Calculated properties

compound; system; method; Si-Ge distance (bond to the leaving group) [Å]; Si-F distance (new bond) [Å]; angle between the new bond and the bond to the leaving group [degrees]
the second intermediate in the aqueous cleavage of the Si-Ge bond of SiH2-Ge on an edge of a ten-atom cage cut from silicon and capped with H, as on a (100) face, with Si elsewhere (a cluster model of SiGe) by HF2⁻; "3 further explicit waters, etchant at 1 mol/L, associative path; at this point: with the bond broken and a new group on the center"; B3LYP-D4/C-PCM; 3.517; 1.665; 162